Computed values

r2SCAN+U run on Ni18Rh2O21 (space group C2/m) finished: site magnetic moment (max.) = 1.66 μB, net magnetization = 0.00 T, energy gain of the FM state over the most stable alternative spin configuration = -92 meV per magnetic atom
r2SCAN run on LaPrNi8Ru2 (space group Pmmm) (remark: 4f moments left out) finished: site magnetic moment (max.) = 1.11 μB, net magnetization = 0.41 T, unsigned degree of spin polarisation at E_F = 41 %, energy gain of the FM state over the most stable alternative spin configuration = 37 meV per magnetic atom